## Dy2Cu12Ga5 (R-3m), (0001) surface, slab: large
r2SCAN results
energy of hydrogen adsorption with the regularized-restored SCAN (r²SCAN) functional: -0.789 eV

## Ir₂SrO₆ (P-31m, trigonal), (0001) surface plane
r2SCAN results
energy of hydrogen adsorption with the regularized-restored SCAN (r²SCAN) functional: -1.40 eV
r2SCAN Ead(CH₃): 0.08 eV
r2SCAN adsorption energy of H relative to that of CH₃: -1.48 eV

## Heusler AlVCo₂, (110) surface plane
r2SCAN results
energy of hydrogen adsorption with the regularized-restored SCAN (r²SCAN) functional: -0.94 eV
energy of sulfur adsorption with the regularized-restored SCAN (r²SCAN) functional: -3.08 eV
E_ads(H) − E_ads(S) (r2SCAN): 2.14 eV

## Ga₂Ta₃Hf (Fmm2, orthorhombic), (110) surface plane
r2SCAN results
energy of hydrogen adsorption with the regularized-restored SCAN (r²SCAN) functional: -1.16 eV
energy of nitrogen adsorption with the regularized-restored SCAN (r²SCAN) functional: -2.31 eV
E_ads(H) − E_ads(N) (r2SCAN): 1.152 eV

## Er2Ir2Al (Immm), (001) surface
r2SCAN results
energy of hydrogen adsorption with the regularized-restored SCAN (r²SCAN) functional: -0.48 eV
r2SCAN Ead(CH₃): 0.03 eV
r2SCAN adsorption energy of H relative to that of CH₃: -0.51 eV

## ZnNi₄La₂Si₃ (P-4m2, tetragonal), (112) surface plane
r2SCAN results
energy of hydrogen adsorption with the regularized-restored SCAN (r²SCAN) functional: -0.70 eV
energy of sulfur adsorption with the regularized-restored SCAN (r²SCAN) functional: -2.376 eV
E_ads(H) − E_ads(S) (r2SCAN): 1.67 eV

## Hf₄N₃ (R3m, rhombohedral), (10-11) surface plane
r2SCAN results
energy of hydrogen adsorption with the regularized-restored SCAN (r²SCAN) functional: -1.508 eV

## cubic Laves phase Rh₂Sr, (111) surface plane
r2SCAN results
energy of hydrogen adsorption with the regularized-restored SCAN (r²SCAN) functional: -0.83 eV
r2SCAN Ead(CO): -3.36 eV
r2SCAN adsorption energy of H relative to that of CO: 2.53 eV

## Ru₃TaSi₂ (P4/mmm, tetragonal), (103) surface plane
r2SCAN results
energy of hydrogen adsorption with the regularized-restored SCAN (r²SCAN) functional: -1.075 eV

## CuZrSi (Pnma, orthorhombic), (210) surface plane
r2SCAN results
energy of hydrogen adsorption with the regularized-restored SCAN (r²SCAN) functional: -0.63 eV
r2SCAN Ead(CH₃): 0.36 eV
r2SCAN adsorption energy of H relative to that of CH₃: -0.99 eV

## shandite-type Tl₂Pd₃S₂, (0001) surface plane
r2SCAN results
energy of hydrogen adsorption with the regularized-restored SCAN (r²SCAN) functional: 0.11 eV
energy of sulfur adsorption with the regularized-restored SCAN (r²SCAN) functional: -0.177 eV
E_ads(H) − E_ads(S) (r2SCAN): 0.29 eV

## MnCu₂SiTe₄ (I-42m, tetragonal), (102) surface plane, slab: large
r2SCAN results
energy of hydrogen adsorption with the regularized-restored SCAN (r²SCAN) functional: -0.86 eV
r2SCAN Ead(CH₃): -0.67 eV
r2SCAN adsorption energy of H relative to that of CH₃: -0.19 eV

## CuIrZr₂ (Pmc2₁, orthorhombic), (102) surface plane
r2SCAN results
energy of hydrogen adsorption with the regularized-restored SCAN (r²SCAN) functional: -0.812 eV

## Zr8C4N3 (C2/m)
r2SCAN results
energy of hydrogen adsorption with the regularized-restored SCAN (r²SCAN) functional: -0.886 eV

## η-Hf₃N₂ (R-3m, rhombohedral), (01-15) surface plane
r2SCAN results
energy of hydrogen adsorption with the regularized-restored SCAN (r²SCAN) functional: -1.48 eV
energy of nitrogen adsorption with the regularized-restored SCAN (r²SCAN) functional: -3.30 eV
E_ads(H) − E_ads(N) (r2SCAN): 1.816 eV

## Ti₆C₃O₂ (C2/m, monoclinic)
r2SCAN results
remark: −0.78 eV and −1.31 eV on other faces
energy of hydrogen adsorption with the regularized-restored SCAN (r²SCAN) functional: -0.803 eV

## Ag3Sb (Pmmn), (001) surface
r2SCAN results
energy of hydrogen adsorption with the regularized-restored SCAN (r²SCAN) functional: 0.04 eV

## Fe₃ZrGe₂ (P6/mmm, hexagonal), (20-21) surface plane, slab: large
r2SCAN results
energy of hydrogen adsorption with the regularized-restored SCAN (r²SCAN) functional: -0.78 eV
energy of oxygen adsorption with the regularized-restored SCAN (r²SCAN) functional: -2.11 eV
E_ads(H) − E_ads(O) (r2SCAN): 1.33 eV

## WC-type ZrSe (P-6m2, hexagonal), (10-10) surface plane
r2SCAN results
energy of hydrogen adsorption with the regularized-restored SCAN (r²SCAN) functional: -1.45 eV

## Pd₂GdSi₂ (I4/mmm, tetragonal), (112) surface plane
r2SCAN results
energy of hydrogen adsorption with the regularized-restored SCAN (r²SCAN) functional: -0.44 eV
r2SCAN Ead(CO): -1.134 eV
r2SCAN adsorption energy of H relative to that of CO: 0.69 eV

## NiMg (Pm-3m, cubic), (110) surface plane
r2SCAN results
energy of hydrogen adsorption with the regularized-restored SCAN (r²SCAN) functional: -0.80 eV
energy of sulfur adsorption with the regularized-restored SCAN (r²SCAN) functional: -2.454 eV
E_ads(H) − E_ads(S) (r2SCAN): 1.65 eV

## Ti₄MgN₅ (Immm, orthorhombic)
r2SCAN results
energy of hydrogen adsorption with the regularized-restored SCAN (r²SCAN) functional: 0.25 eV

## MoTaTi (C2/m, monoclinic), (20-1) surface plane
r2SCAN results
energy of hydrogen adsorption with the regularized-restored SCAN (r²SCAN) functional: -1.05 eV
energy of nitrogen adsorption with the regularized-restored SCAN (r²SCAN) functional: -3.19 eV
E_ads(H) − E_ads(N) (r2SCAN): 2.142 eV

## AgCu₄Nd (F-43m, cubic), (111) surface plane
r2SCAN results
energy of hydrogen adsorption with the regularized-restored SCAN (r²SCAN) functional: -0.623 eV
r2SCAN Ead(CO): -1.59 eV
r2SCAN adsorption energy of H relative to that of CO: 0.97 eV